{"compound": "SrCaAu2Ga2", "space_group": "P-3m1", "system": "+0.75% [1-100] uniaxial strain", "method": "HSE06", "average DOS within approximately ±0.2 eV of the Fermi level [states/eV per atom]": 0.437, "E_strained − E_unstrained [meV atom⁻¹]": 0.226, "uniaxial stress (+ tensile, − compressive) [GPa]": 0.567}